DFT results

RuFeIr3 [C2/m, No. 12] was studied in PET-OMat-S (machine-learned potential), where its frequency of the lowest Γ-point optical mode (negative values denote imaginary frequencies) equals 72.98 1/cm.